copper (100) surface, bare before adsorption, with 23.7 × 10¹⁴ H atoms/cm² adsorbed, 1.01 nm² surface cell / r²SCAN+rVV10 (remark: a rebuilt layer, which a real surface needn't reach; from a provisional projection) / H-Cu ICOHP (avg.), added H attached to 3 Cu: -1.33 eV / avg. H-Cu bond order from ICOBI, added H on 3 Cu: 0.16